When the ε-ZnO2H2(001)/orthorhombic Mg2SiO4(010) interface is calculated with r²SCAN+rVV10 with HSE06 band edges, the valence band lineup (ZnO2H2 measured from Mg2SiO4) is 0.0258 eV and the conduction band lineup (ZnO2H2 measured from Mg2SiO4) is -1.83 eV. When Pnma Sb2S3(100) on P-3m1 BaMg2As2(0001) is calculated with r²SCAN+rVV10 with HSE06 band edges, the valence band lineup (Sb2S3 measured from BaMg2As2) is -0.905 eV and the conduction band lineup (Sb2S3 measured from BaMg2As2) is -0.694 eV. When the β-In2S3(001)/tetragonal BaSrTi2O6(110) [perovskite (100)] interface is calculated with r²SCAN+rVV10 with HSE06 band edges, the valence band lineup (In2S3 measured from BaSrTi2O6) is 1.24 eV and the conduction band lineup (In2S3 measured from BaSrTi2O6) is -0.132 eV. We ran r²SCAN+rVV10 with HSE06 band edges on the cubic CdSe(111)A/α-Cr2O3(0001) interface and found that its valence band lineup (CdSe measured from Cr2O3) is 0.981 eV and its conduction band lineup (CdSe measured from Cr2O3) is -2.17 eV. We ran r²SCAN+rVV10 with HSE06 band edges on P2/c YTaO4(001) on Pca21 Bi2MoO6(120) and found that its valence band lineup (YTaO4 measured from Bi2MoO6) is -0.505 eV and its conduction band lineup (YTaO4 measured from Bi2MoO6) is 2.08 eV. When the tetragonal ZrO2(001)/cubic NaCl(100) interface is calculated with r²SCAN+rVV10 with HSE06 band edges, the valence band lineup (ZrO2 measured from NaCl) is -1.04 eV and the conduction band lineup (ZrO2 measured from NaCl) is -2.03 eV. When the perovskite CaSnO3(010)/tetragonal HfO2(001) interface is calculated with r²SCAN+rVV10 with HSE06 band edges, the valence band lineup (CaSnO3 measured from HfO2) is 0.503 eV and the conduction band lineup (CaSnO3 measured from HfO2) is -1.59 eV. When the cubic MgSe(100)/monoclinic Ba2Bi2O5(100) interface is calculated with r²SCAN+rVV10 with HSE06 band edges, the valence band lineup (MgSe measured from Ba2Bi2O5) is 0.823 eV and the conduction band lineup (MgSe measured from Ba2Bi2O5) is 0.632 eV.